First-principles data

According to transition-state theory on ωB97M-V//r2SCAN+rVV10, the reaction OH* + tBuOH → OtBu* + H2O (surface group's replacement) on hydroxylated anatase TiO2(001), with 4.7 terminal OH per nm² (1.28 nm² cell) (remark: not checked against measurements; the products lie above the transition state) has a log10 of the rate constant of crossing the barrier in s⁻¹ (from the adsorbed state, 100 °C) of 9.9, a log10 of the rate constant of crossing the barrier in s⁻¹ (from the adsorbed state, 200 °C) of 10.6, a log10 of the rate constant of crossing the barrier in s⁻¹ (from the adsorbed state, 300 °C) of 11.0 and a log10 of the rate constant of crossing the barrier in s⁻¹ (from the adsorbed state, 400 °C) of 11.4.
At the TASK on r2SCAN+rVV10 geometries level, 2H-WS₂ (P63/mmc) substitutionally doped with titanium to 7.7×10²⁰ cm⁻³ (4.17% of the tungsten sites) (neutral dopants periodically arranged in the layered bulk, cell fixed to the undoped r2SCAN+rVV10 one, spin-orbit interaction omitted) (remark: not checked against measurements; its carriers just fill a band of the ordered array, and might be free in a random alloy) shows an energy of the conduction valley at 0.25 of the way from K to H relative to the band edge (undoped host) of 0.022 eV and a change on doping in the energy of the conduction valley at 0.25 of the way from K to H relative to the band edge of 0.016 eV.
At the PBEsol on HSE06 geometries level, Hf on Al's site next to a vacancy of Al in alpha-Al2O3 (R-3c) (charge -3, spin 1/2, about C1 symmetry, nucleus: O with 3 Al at 1.84 to 1.91 Å and 1 Hf at 2.11 Å, 2.11 Å from the atom with the most spin) shows an isotropic ¹⁷O hyperfine coupling a of 3.77 MHz, an axial ¹⁷O hyperfine coupling b (A∥ = a + 2b) of -5.42 MHz, a quadrupole coupling eQVzz/h of ¹⁷O of 2.51 MHz and a net spin on the atom (in its Voronoi cell) of 0.072 electrons.
According to HISS, a vanadium dopant on a B site in cubic BN (No. 216) (μ_tot(q = +2) = 0 μB, μ_tot(q = +1) = 1 μB) (remark: such barriers missed their lab check, and real ones can be far lower) has a classical capture barrier from the configuration-coordinate curves (hole capture at charge +1) of 0.04 eV and a Marcus capture barrier (hole capture at charge +1) of 0.04 eV.
At the r2SCAN level, W migration by the vacancy mechanism in RuSi (Pm-3m) (on Si's site, paired with a vacancy of Si, rich limits set by the pure elements or spontaneous vacancies, ignoring other compounds) (remark: this method missed its lab check; may not be converged with the cell's size; an upper bound; diffusion in real samples may be far faster) shows an activation energy of diffusion with equilibrium vacancies (Ru-rich) of 3.42 eV and an activation energy of diffusion with equilibrium vacancies (Si-rich) of 3.69 eV.
At the r2SCAN level, Hᵢ–Ti_Hf in ferroelectric orthorhombic HfO₂ (charge +1, C1 symmetry, atom: the defect's H, with 1 O, 1 Ti and 1 Hf as neighbours) shows a single-atom (Einstein) wavenumber (stiffest axis, with all other atoms held) of 3375 cm-1, a single-atom (Einstein) wavenumber (middle axis, with all other atoms held) of 959 cm-1 and a single-atom (Einstein) wavenumber (softest axis, with all other atoms held) of 823 cm-1.
According to r2SCAN, one Ru interstitial in porous carbon-doped oxide (SiCOH) with a methyl-to-Si ratio of 2/3 (total charge +1, sample mean over the set of cells) (remark: not checked against measurements; the glass is a bond-switching model) has a barrier to migrate 10 Å from its lowest site of 0.77 eV.
According to r2SCAN+rVV10, the band of the O-H stretch of hydrogen-bonded OH bonded to Ge (mixed with the O-H stretch of hydrogen-bonded OH bonded to Si; the lower in wavenumber of 2 such; one mode per cell) at the reacting site before the step Ge-O-H* + Hf(NMe2)4 → Ge-O-Hf(NMe2)3* + HNMe2 (earlier: GeCl4 binds at O-H and loses Cl as HCl, then H2O replaces the grafted group's Cl with OH, releasing HCl (three times)) on (101) surface of α-cristobalite SiO₂ with 4.9 Q³ silanols/nm² (supercell cross-section 1.6 nm²) (remark: not checked against measurements) has an infrared intensity (per cell, field normal to the surface) of 11 km/mol.